crystal, space group, functional, wavelength (dip in reflectance) [nm], reflectance (dip in reflectance) [%]
tetragonal Al3GeSr, No. 107, r2SCAN meta-GGA, 700, 55
LaAuZn2, Cmcm, r2SCAN meta-GGA, 630, 56
tetragonal Ca2Ge3Ni4Sb, No. 115, r2SCAN meta-GGA, 430, 34
tetragonal BCu2In2Pt4, No. 139, r2SCAN meta-GGA, 660, 47
tetragonal GaMg2RuSr, No. 123, r2SCAN meta-GGA, 450, 33
tetragonal Ag2BaGaGe, No. 129, r2SCAN meta-GGA, 440, 31
hexagonal CaGa2Ni3, No. 191, r2SCAN meta-GGA, 400, 34
Ca2RhO3, Immm, r2SCAN meta-GGA, 600, 11